- FeCo₄Ir [P4/mmm]: DFT-r2SCAN reflectance (λ = 450 nm) 54 %, reflectance (λ = 550 nm) 50 %, reflectance (λ = 633 nm) 58 %, reflectance (λ = 650 nm) 61 %
- Ca₃Pd₂Pt [P4/mmm]: DFT-r2SCAN unscreened Drude ħω_p 4.02 eV, lowest principal unscreened plasma frequency 3.79 eV, lowest plasmon energy 9.99 eV, −ε1/ε2 at 633 nm 1.4, solar energy absorption of an opaque layer 32 %, daylight transmittance of a 10 nm film 44 %
- Ba₃Yb₂O₅Cl₂ [I4/mmm]: DFT-r2SCAN energy above the convex hull 0.0 meV per atom, crystal binding energy relative to isolated atoms 5.42 eV/atom, mass per unit volume 6.39 g/cm³, spin-orbit-corrected formation energy per atom -3.195 eV/atom
- Rb₄AuHCl₂ [P2/m]: r2SCAN+rVV10 Cl 3p orbital occupancy per atom 5.8, VBM-referenced center of mass of the occupied Cl 3p partial DOS -2.55 eV
- La₂Ag₄InAl₃ [P4̄m2]: DFT-r2SCAN magnitude of CQ(In) 119 MHz, frequency of the uppermost In NQR line 19.8 MHz
- TiVBr₆ [P3̄1m]: r2SCAN+U+rVV10 magnitude of CQ(V) 1.16 MHz, frequency of the uppermost V NQR line 0.248 MHz, EFG Vzz (Br) -20.3 ×10²¹ V/m², bromine electric field gradient (EFG) asymmetry parameter 0.57, magnitude of CQ(Br) 151 MHz, frequency of the uppermost Br NQR line 79.6 MHz
- CaFe₂PN [Cmcm]: DFT-r2SCAN mean Bader effective charge QB of Ca 1.44 e, mean Bader effective charge QB of Fe 0.64 e, mean Bader effective charge QB of P -1.18 e, mean Bader effective charge QB of N -1.55 e
- La₃MnSe₆ [Cmc2₁]: r2SCAN+rVV10 calculated VBM–CBM gap 0.00 eV
- TiNiPtGa [F4̄3m]: DFT-r2SCAN reflectance (λ = 450 nm) 47 %, reflectance (λ = 550 nm) 48 %, reflectance (λ = 633 nm) 45 %, reflectance (λ = 650 nm) 44 %
- MoB₂O₆ [Ibam]: DFT-r2SCAN Mo 4d orbital occupancy per atom 3.4, VBM-referenced center of mass of the occupied Mo 4d partial DOS -4.70 eV, B 2p orbital occupancy per atom 1.0, VBM-referenced center of mass of the occupied B 2p partial DOS -5.64 eV, O 2p orbital occupancy per atom 4.8, VBM-referenced center of mass of the occupied O 2p partial DOS -3.08 eV
- TiPd₈Ge₂ [C2/m]: DFT-r2SCAN Ti 3d orbital occupancy per atom 2.6, Ti 3d-band center vs. EF (occupied states) -2.37 eV, Pd 4d orbital occupancy per atom 9.3, Pd 4d-band center vs. EF (occupied states) -3.05 eV, Ge 4s orbital occupancy per atom 1.4, Ge 4s-band center vs. EF (occupied states) -9.22 eV
- Sr₂PtAgZn₆ [C2/m]: DFT-r2SCAN reflectance (λ = 450 nm) 62 %, reflectance (λ = 550 nm) 66 %, reflectance (λ = 633 nm) 68 %, reflectance (λ = 650 nm) 69 %
- NaTl₂Rh₃O₈ [R3m]: DFT-r2SCAN formation enthalpy -0.99 eV/atom
- NiIr₅Ga₄ [P4/mmm]: DFT-r2SCAN ⟨ε2^inter⟩ (800–2500 nm) 28
- CaCuZnGa₂ [I4̄m2]: DFT-r2SCAN cell volume per atom 18.2 Å³ per atom
- Y₃Pd₂Ag₃ [P6̄2m]: DFT-r2SCAN reflectance (λ = 450 nm) 47 %, reflectance (λ = 550 nm) 49 %, reflectance (λ = 633 nm) 56 %, reflectance (λ = 650 nm) 58 %
- A-site-ordered perovskite DyCu₃Mn₄O₁₂: r2SCAN+U imaginary part of the interband dielectric function at 0.5 eV 4.4, imaginary part of the interband dielectric function at 0.75 eV 2.1, imaginary part of the interband dielectric function at 1 eV 1.5, imaginary part of the interband dielectric function at 1.25 eV 1.4, imaginary part of the interband dielectric function at 1.5 eV 1.5, imaginary part of the interband dielectric function at 2 eV 3.8
- Ba8NiPdAu2 [P2/m]: DFT-r2SCAN ρλ product along the least favorable axis 47.9 ×10⁻¹⁶ Ω m²
- ScGe₃ [Pm3̄m]: DFT-r2SCAN L* 89, color coordinate a* 2, b* 2, CIE 1976 a,b chroma 3
- TiV₄Fe₅ [P4/mmm]: DFT-r2SCAN ρλ product along the least favorable axis 11.2 ×10⁻¹⁶ Ω m², degree of spin polarization of the current 56 %
- TiPd₄Zn₃ [I4/mmm]: DFT-r2SCAN reflectance (λ = 450 nm) 62 %, reflectance (λ = 550 nm) 61 %, reflectance (λ = 633 nm) 58 %, reflectance (λ = 650 nm) 57 %
- ZrTa₂Nb₂ [R3̄m]: DFT-r2SCAN smallest tantalum–tantalum separation d_min 2.78 Å, first-neighbor distance r(Ta–Nb) 2.87 Å, first-neighbor distance r(Zr–Nb) 2.90 Å
- YCuAl11 [C2/m]: DFT-r2SCAN ε′(633 nm) -32, imaginary part of the relative permittivity at 633 nm 29
- Er₃FeGe₃ [Cmcm]: DFT-r2SCAN second-order elastic constant C44 50.1 GPa, second-order elastic constant C55 71.4 GPa, second-order elastic constant C66 55.5 GPa